Calculated properties

According to DFT-HSE06, Ca3Ta4O13 (R3m) has a magnetic moment of 0.0 μB per atom. According to DFT-r2SCAN, Ni3La3Sb4 (#220) has a magnetic moment of 0.0 μB per atom. At the DFT-r2SCAN level, Pd5ScSi (#123) shows a bulk modulus of 170 GPa. According to DFT-HSE06, OsTi7Ga8O28 (#1) has a magnetic moment of 0.0 μB per atom. At the DFT-r2SCAN level, the (010) face of Au2Mn3MgTe12 (#4) (slab: large) shows an adsorption energy of H by r2SCAN of 0.69 eV, an adsorption energy of CO by r2SCAN of -0.15 eV and an adsorption energy of H less that of CO by r2SCAN of 0.84 eV. According to DFT-r2SCAN, Ga2SbAsSe2 (#156) has a bulk modulus of 19 GPa. At the DFT-HSE06 level, ordered Mg0.5Hg0.25Cd0.25S (#121) shows a magnetic moment of 0.0 μB per atom. According to DFT-r2SCAN, Co5Zr2GeB2 (#127) has a density of 8.24 g/cm³, an energy above competing phases of 85 meV/atom, a cohesive energy of 5.57 eV/atom and a states at Fermi level of 0.36 per eV per atom. According to DFT-r2SCAN, GeSi6N4 (#4) has a shear modulus of 88 GPa and a Young's modulus of 216 GPa. According to DFT-HSE06, half-Heusler PdYSb (#216) has a calculated band gap of 0.4 eV. At the DFT-r2SCAN level, FeScY23Si7 (#1) shows a magnetic moment of 0.2 μB per atom. At the DFT-r2SCAN level, Th2GeO2S (#129) shows a calculated band gap of 0.0 eV. At the DFT-r2SCAN level, the (0001) face of TaAl4N5 (#156) (remark: may be polar) shows a surface energy of 2.3 J/m². At the r2SCAN+rVV10 level, the (11-1) face of baddeleyite-type hafnium oxide shows a surface energy of 1.5 J/m². According to r2SCAN+rVV10, the (001) face of MoBi22YAs8Te24 (#8) (remark: may be polar) has a surface energy of 0.4 J/m². At the DFT-r2SCAN level, double perovskite YBa2SbO6 shows a formation energy of -3.0 eV per atom. At the DFT-r2SCAN level, the (110) face of NiGe2O6 (#136) (NM calculation) shows a work function of 7.9 eV. At the DFT-r2SCAN level, Ag9Mg5 (#123) shows a shear modulus of 20 GPa and a Young's modulus of 55 GPa. At the G0W0@r2SCAN (with r2SCAN's spin-orbit coupling added) level, SrTeSe3 (#19) shows a calculated least direct gap by G0W0 with spin-orbit coupling of 1.44 eV and a calculated excess of the least direct gap over the band gap by G0W0 with spin-orbit coupling of 0.32 eV. At the DFT-r2SCAN level, Ti4Gd8O19 (#2) shows a formation energy of -3.6 eV per atom. At the r2SCAN+U level, K16CoMo7O32 (Pm) shows a formation energy of -2.0 eV per atom. At the DFT-r2SCAN level, ScO (Fm-3m) shows a density of 4.61 g/cm³, a cohesive energy of 6.55 eV/atom and a states at Fermi level of 0.453 per eV per atom. At the rev-vdW-DF2 level, BiSeI (bismuth selenoiodide) (#164) shows a density of 6.67 g/cm³ and an energy above competing phases of -15 meV/atom. As measured, BiSeI (Pnma) has a density of 7.16 g/cm³ (298 K, X-ray). At the r2SCAN, with faces that a learned potential relaxed and DFT didn't level, NaCo8Al6Sb2 (P4/mmm) shows a formation energy of a 5 nm particle, from slabs that a learned potential relaxed and DFT didn't of -0.197 eV per atom.